zinc-blende GaP, potassium-on-gallium substitution by DD-RSH-CAM (remark: not converged with the cell's size) -> charge-state transition level (0/−1) referenced to the VBM 1.00 eV, charge-state transition level (0/−1) under the CBM 1.31 eV